DFT results

DFT (r2SCAN) run on Ti3Co5 (Cmmm) finished: shear modulus of elasticity = 81.1 GPa, elastic modulus (E) = 210 GPa, Poisson's ratio σ = 0.30, density ρ = 7.23 g cm⁻³, bulk modulus = 172 GPa, elastic anisotropy (universal index) = 0.15
r2SCAN+U run on AcFe3(BO3)4 (R32) finished: mean Bader basin volume V_Bader of Fe = 7.7 Å^3, mean Bader basin volume V_Bader of Ac = 20.2 Å^3, mean Bader basin volume V_Bader of B = 1.5 Å^3, mean Bader basin volume V_Bader of O = 13.4 Å^3
DFT (r2SCAN) run on Mn2NiGaC (manganese nickel gallium carbide) (P4/mmm, tetragonal) finished: volume = 11.7 Å^3/atom
DFT (r2SCAN) run on Ba2Au7Sn (P-4m2) finished: E_form = -0.53 eV/atom